Computed values

beta-trisilicon tetranitride(0001) surface (No. 176), film 7.3 angstroms in thickness
functional: SevenNet-l3i5+D3(BJ) (machine-learned potential)
surface energy γ: 3.11 J/m2
experimental value: Si3N4 (phase not stated): mean surface energy = 1.8 J/m² (clean powder surface)